When monoclinic Ca8Mg2Rh (001) in C2/m, no. 12 (13.4 Å film) is calculated with PBEsol, the density of states N(E) averaged over approximately EF ± 0.2 eV is 0.983 states/eV per atom. When rhombohedral Ni4Pd3 (11-20) in R3m, no. 160 (3.9 Å film) is calculated with r2SCAN, the density of states N(E) averaged over approximately EF ± 0.2 eV is 0.879 states/eV per atom, the spin polarization ratio near the Fermi energy is -58.06 % and the maximum spin magnetic moment on a single atom is 1.145 μB. We ran PBEsol on the (0001) surface of Pt7Au2 in P-31m (13.7 Å film) and found that its density of states N(E) averaged over approximately EF ± 0.2 eV is 1.512 states/eV per atom. When the (101) surface of ThCr2Si2-type BaRu2As2 in I4/mmm (11.8 Å film) is calculated with PBEsol, the density of states N(E) averaged over approximately EF ± 0.2 eV is 0.662 states/eV per atom. When tetragonal CrNi2 in I4/mmm, no. 139 is calculated with MVS, the density of states N(E) averaged over approximately EF ± 0.2 eV is 1.096 states/eV per atom and the average Fermi velocity is 3.003 10⁵ m/s. We ran PBEsol on orthorhombic cobalt chromate (110) in Cmcm, no. 63 (4.5 Å film) and found that its density of states N(E) averaged over approximately EF ± 0.2 eV is 0.343 states/eV per atom, its spin polarization ratio near the Fermi energy is 14.31 % and its maximum spin magnetic moment on a single atom is 0.456 μB. We ran HSE06 on trigonal Pd2Pt7 (0001) in P-31m, no. 162 (20.3 Å film) and found that its density of states N(E) averaged over approximately EF ± 0.2 eV is 1.308 states/eV per atom. When hexagonal ordered V2In0.5Al0.5C (11-20) in P-6m2, no. 187 (4.4 Å film) is calculated with HSEsol, the density of states N(E) averaged over approximately EF ± 0.2 eV is 0.267 states/eV per atom. We ran HSE06 on cubic Pt3V (311) in Pm-3m, no. 221 (3.5 Å film) and found that its density of states N(E) averaged over approximately EF ± 0.2 eV is 0.377 states/eV per atom, its spin polarization ratio near the Fermi energy is 24.42 % and its maximum spin magnetic moment on a single atom is 2.104 μB. When orthorhombic NbNiTi (010) in Ima2, no. 46 (6.1 Å film) is calculated with PBEsol, the density of states N(E) averaged over approximately EF ± 0.2 eV is 1.194 states/eV per atom. We ran PBEsol on cubic CuS4Se4Zr4 (001) in F-43m, no. 216 (10.4 Å film) and found that its density of states N(E) averaged over approximately EF ± 0.2 eV is 0.284 states/eV per atom. When rhombohedral Ru4V3Zn (11-20) in R-3m, no. 166 (6.3 Å film) is calculated with HISS, the density of states N(E) averaged over approximately EF ± 0.2 eV is 0.457 states/eV per atom. When orthorhombic lanthanum titanium trioxide (100) (5.6 Å film) is calculated with HSE06, the density of states N(E) averaged over approximately EF ± 0.2 eV is 0.289 states/eV per atom. When monoclinic MoTa3W (010) in C2/m, no. 12 (4.5 Å film) is calculated with r2SCAN, the density of states N(E) averaged over approximately EF ± 0.2 eV is 1.169 states/eV per atom. When monoclinic Sb3Se2Te2 (001) in C2/m, no. 12 (14.3 Å film) is calculated with PBEsol, the density of states N(E) averaged over approximately EF ± 0.2 eV is 0.439 states/eV per atom. When a slab cut parallel to the (100) plane of MgPSn (about 9 Å thick (on the ordered crystal's own axes), with Cd for the outermost Mg) is calculated with PBEsol (remark: doubtful), the density of states N(E) averaged over approximately EF ± 0.2 eV is 0.292 states/eV per atom. We ran HSE06 on the (101) surface of ZrNbN in P4/nmm (9.1 Å film) and found that its density of states N(E) averaged over approximately EF ± 0.2 eV is 0.538 states/eV per atom. We ran PBEsol on a slab cut parallel to the (001) plane of Ag3Au2Zn6 (about 10 Å thick (on the ordered crystal's own axes), with Pt for the outermost Au) and found that its density of states N(E) averaged over approximately EF ± 0.2 eV is 0.329 states/eV per atom. When orthorhombic PdZn5 (010) in Cmmm, no. 65 (17.3 Å film) is calculated with N12, the density of states N(E) averaged over approximately EF ± 0.2 eV is 0.287 states/eV per atom. We ran HSE06 on tetragonal Al3Zr5 (101) in I4/mcm, no. 140 (9.6 Å film) and found that its density of states N(E) averaged over approximately EF ± 0.2 eV is 0.812 states/eV per atom. We ran optB88-vdW on a slab cut parallel to the (010) plane of AlZnZr2 (about 8 Å thick (on the ordered crystal's own axes), with Sn for the outermost Al) and found that its density of states N(E) averaged over approximately EF ± 0.2 eV is 1.180 states/eV per atom. When tetragonal Ge2Ru2Y (100) in I4/mmm, no. 139 (8.4 Å film) is calculated with WC, the density of states N(E) averaged over approximately EF ± 0.2 eV is 0.886 states/eV per atom. We ran PBEsol on hexagonal AuSbYb in P6_3mc, no. 186 (remark: doubtful: the average over energy may be far from the value at the Fermi level itself, and can even change the other way) and found that its density of states N(E) averaged over approximately EF ± 0.2 eV is 0.484 states/eV per atom. We ran r2SCAN on the (010) surface of HfPtSi2 in Pmn21 (11.4 Å film) (remark: doubtful) and found that its density of states N(E) averaged over approximately EF ± 0.2 eV is 0.291 states/eV per atom. We ran N12 on hexagonal Hf3Mg3Zr (0001) in P6_3/m, no. 176 (7.4 Å film) and found that its density of states N(E) averaged over approximately EF ± 0.2 eV is 1.007 states/eV per atom. We ran WC on orthorhombic Co2Mo in Cmcm, no. 63 and found that its density of states N(E) averaged over approximately EF ± 0.2 eV is 1.128 states/eV per atom. We ran HISS on orthorhombic Ge2IrLa (001) in Cmcm, no. 63 (8.7 Å film) and found that its density of states N(E) averaged over approximately EF ± 0.2 eV is 0.448 states/eV per atom. When tetragonal ordered Hf0.5Zr0.5Ga (110) in I4_1md, no. 109 (5.4 Å film) is calculated with LDA, the density of states N(E) averaged over approximately EF ± 0.2 eV is 0.799 states/eV per atom. When tetragonal AgCa5Pd4 in P4/mmm, no. 123 is calculated with r2SCAN+SOC, the density of states N(E) averaged over approximately EF ± 0.2 eV is 0.315 states/eV per atom. When the (110) surface of MgAu2Sn in Fm-3m (7.1 Å film) is calculated with r2SCAN (remark: doubtful), the density of states N(E) averaged over approximately EF ± 0.2 eV is 0.299 states/eV per atom. We ran WC on Pt5Ag in Cmmm and found that its density of states N(E) averaged over approximately EF ± 0.2 eV is 1.152 states/eV per atom. When the (010) surface of La6BiSe5 in C2/m (19.5 Å film) is calculated with SOGGA, the density of states N(E) averaged over approximately EF ± 0.2 eV is 0.564 states/eV per atom.